Calculated properties

Cd5ZnS5Se [P3m1, No. 156], at 1.5 GPa by PBE -> frequency of the lowest Γ-point optical mode (negative values denote imaginary frequencies) 24.67 cm^-1